First-principles data

[PBE] LiLuIn2 in Fm-3m: formation energy = -0.3 eV per atom
[r²SCAN] Ba2 Co1 O6 Os1 in C2/m: formation energy = -2.1 eV per atom
[r2SCAN+U+rVV10] Cl6 Co1 Cs2 Mn1 in P-3m1: formation energy = -1.8 eV per atom
[PBE] B1 Ca1 N1 Ni1 in P4/nmm: formation energy = -0.9 eV per atom
[PBE] O7 Si2 V2 in C2/m: formation energy = -2.4 eV per atom
[PBEsol] AgBiOBr2 in P21/m: formation energy = -0.8 eV per atom
[r2SCAN+U] F7 Fe2 in I4/mmm: formation energy = -2.3 eV per atom
[r²SCAN] Al1 O8 Rb1 S2 in P-3: formation energy = -2.1 eV per atom
[r2SCAN+D4] Cl2 O1 S1 in P21/c: formation energy = -0.7 eV per atom
[r²SCAN] KTaSe3 in Pna21: formation energy = -1.1 eV per atom
[PBE] Ga1 Ir1 Y1 in Pnma: formation energy = -0.9 eV per atom
[r2SCAN+rVV10] As1 Cl3 V3 in R-3m: formation energy = -1.1 eV per atom
[r²SCAN] F6 Lu1 Sc1 in Fm-3m: formation energy = -4.3 eV per atom
[r2SCAN+U] Ca1 Co2 O4 in P21/m: formation energy = -1.9 eV per atom
[optB86b-vdW] Cl1 F4 H3 Si2 in R3m: formation energy = -1.8 eV per atom
[r²SCAN] Cd1 Gd1 Hg2 in Fm-3m: formation energy = -0.4 eV per atom
[r²SCAN] NbReO2(PO4)2 in P-1: formation energy = -2.3 eV per atom
[r2SCAN+rVV10] B1 Mn1 O3 in R-3: formation energy = -2.4 eV per atom
[r²SCAN] Cu2 Li1 O3 in Immm: formation energy = -1.1 eV per atom
[HSEsol] KNdGeS4 in P21: formation energy = -1.4 eV per atom
[r2SCAN+rVV10] Hf1 I6 Li2 in R3: formation energy = -1.2 eV per atom
[r2SCAN+U] Cu1 Mn1 O7 P2 in C2: formation energy = -2.2 eV per atom
[r²SCAN] Cs6KO2I in Fm-3m: formation energy = -0.9 eV per atom
[r²SCAN] N2 Si1 Sr1 in P21/c: formation energy = -1.4 eV per atom
[HSEsol] Ba1 Ga2 Ge1 Se6 in P3, spin-paired calculation: formation energy = -1.0 eV per atom
[r²SCAN] Fe1 Hf1 Mn1 in Imma: formation energy = -0.2 eV per atom
[PBE] Cs2 Cu1 F6 in I4/mmm: formation energy = -2.0 eV per atom
[r²SCAN] Co1 La6 Si3 in Immm: formation energy = -0.5 eV per atom
[HSE06] Ba1 La1 Li1 O6 W1 in I-4: formation energy = -2.8 eV per atom
[PBE0] Ba1 F6 Pb1 in R-3m: formation energy = -2.8 eV per atom
[r²SCAN] K1 Ni1 O2 in I-42d: formation energy = -1.3 eV per atom
[r2SCAN+U] Co1 Nb2 O6 in P42/mnm: formation energy = -2.6 eV per atom